Simulation summary

We ran rev-vdW-DF2 on Ta on W's site beside O on Se's site in free-standing monolayer 2H-WSe2 (remark: not checked against measurements) and found that its binding energy for neutral defects (> 0 is attractive) is 0.22 eV.